Task: estimate the r2SCAN+U result for MoO2 (Fm-3m).
Answer: effective density of valence states at 300 K 3.2e+20 per cm³, distance to the next valence band of its spin 0.80 eV and distance to the valence top of the other spin 0.72 eV

Task: estimate the r2SCAN+rVV10 result for Cs2SnIBr3 (I4mm).
Answer: electron density of states mass 0.75 m_e, effective density of conduction states at 300 K 1.6e+19 per cm³, distance to the next conduction band 0.00 eV, hole mass 0.17 m_e, hole density of states mass 0.62 m_e and effective density of valence states at 300 K 1.2e+19 per cm³